Calculated properties

When the reaction RuO4 → RuO3* + O* at a full inhibitor layer of 1-octanethiol (bound by OctSH → C8H17S* + ½ H2; 5.6 per nm²), less one molecule per cell, on bare TiN(100) (1.78 nm² cell, gas at 10 Pa) is calculated with transition-state theory on r2SCAN+rVV10 (remark: not checked against measurements; from a constrained structure, not a true saddle; the reference layer relaxed to a lower form; with estimated vibrations), the Arrhenius activation energy of the reaction from the adsorbed state (250 °C) is 1.00 eV, the log10 of the prefactor of the reaction from the adsorbed state in s⁻¹ (250 °C) is 13.2, the log10 of the rate constant of the reaction from the adsorbed state in s⁻¹ (250 °C) is 3.5, the log10 of the reverse rate constant in s⁻¹ (250 °C) is 8.3 and the log10 of the forward rate per site in s⁻¹, ignoring the reverse reaction (250 °C) is 3.4.
When the reaction O-H* + MoO2Cl2 → O-MoO2Cl* + HCl at a full inhibitor layer of (dimethylamino)trimethylsilane (bound by SiMe3(NMe2) + H* → SiC3H9* + C2H7N; 3.1 per nm²), less one molecule per cell, on hydroxylated m-HfO2(-111) (2.3 terminal OH/nm², 2.3 bridging OH/nm²) (1.31 nm² periodic slab, gas held at 10 Pa) is calculated with transition-state theory on optB88-vdW//r2SCAN+rVV10 (remark: not checked against measurements; a lower path may exist; from a constrained structure, not a true saddle; the reference layer relaxed to a lower form; the top may be a constrained point on the way into the layer; with estimated vibrations), the log10 of the net rate per site in s⁻¹, ignoring competing reactions (250 °C) is -1.9, the log10 of the net rate per site in s⁻¹, ignoring competing reactions (400 °C) is 0.6 and the log10 of the net rate per site in s⁻¹, ignoring competing reactions (550 °C) is 0.5.
We ran transition-state theory on HSE06-D3(BJ)//r2SCAN+rVV10 on methoxo(methyl)bis(methylcyclopentadienyl)hafnium adsorbed on SiO2 (amorphous, 4.1 surface F per nm²) (surface cell area 1.45 nm²) (remark: not checked against measurements; one patch of a glass that a learned potential made; the adsorbed molecule has a nearly broken bond; the slab has a lower form) and found that its log10 of the rate constant of molecular desorption in s⁻¹ (150 °C) is 12.1.